* S-doped InSb (F-43m, 2.3×10²⁰ cm⁻³, 1.56% of Sb sites substituted), regular array of uncharged dopant atoms, r2SCAN+rVV10-optimized cell of the undoped host, spin-orbit effects omitted: TASK on r²SCAN geometries (remark: not checked against measurements) shift with doping of the lowest-lying state of the split conduction band minimum (CBM) -0.130 eV, spectral weight (split conduction band edge, lowest level) 90 %, E(2nd-lowest split CBM level, doped) − E_CBM(undoped) 0.554 eV, spectral weight of the first excited sublevel of the split conduction band minimum (CBM) 8 %